{"compound": "gaseous CrO2(OH)", "system": "name: hydroxodioxochromium", "method": "PBE0-D3(BJ)//ωB97X-D3(BJ)", "remark": "not checked against measurements", "anion vertical detachment energy [eV]": 3.13}
{"compound": "gaseous Mo(EtCp)(NO)", "system": "name: (ethylcyclopentadienyl)(nitrosyl)molybdenum", "method": "PBE0-D3(BJ)//ωB97X-D3(BJ)", "remark": "not checked against measurements", "anion vertical detachment energy [eV]": 1.49}
{"compound": "gaseous GaH3(NHMe2)", "system": "name: (dimethylamine)trihydridogallium", "method": "CCSD(T)//ωB97X-D3(BJ)", "remark": "not checked against measurements; the ion is at best metastable", "anion vertical detachment energy (the anion is in loosely held pieces) [eV]": 1.16}
{"compound": "gaseous CoHF2", "system": "name: difluorohydridocobalt", "method": "B2GP-PLYP-D3(BJ)//ωB97X-D3(BJ)", "remark": "not checked against measurements; not a one-electron transition, so may not be a spectrum's first strong band", "anion vertical detachment energy [eV]": 3.94}
{"compound": "gaseous RhF2(NH2)", "system": "name: amidodifluororhodium", "method": "r²SCAN-D4//ωB97X-D3(BJ)", "remark": "not checked against measurements", "anion vertical detachment energy [eV]": 2.76}
{"compound": "gaseous Se(iPr)2", "system": "name: diisopropylselenium", "method": "ωB97M-V//ωB97X-D3(BJ)", "remark": "not checked against measurements; spin-contaminated; the ion is at best metastable", "anion vertical detachment energy (the anion is in loosely held pieces) [eV]": 1.99}
{"compound": "gaseous MnMe", "system": "name: methylmanganese", "method": "PBE0-D3(BJ)//ωB97X-D3(BJ)", "remark": "not checked against measurements", "anion vertical detachment energy [eV]": 0.73}
{"compound": "gaseous HfCl(OEt)", "system": "name: chloro(ethoxo)hafnium", "method": "CCSD(T)//ωB97X-D3(BJ)", "remark": "not checked against measurements", "anion vertical detachment energy [eV]": 0.80}